GaIrNiZn (R-3m, #166) / r²SCAN / ρ_calc 12.51 g/cm^3 / cohesive energy per atom 4.37 eV/atom / density of states at the Fermi level 0.41 per eV per atom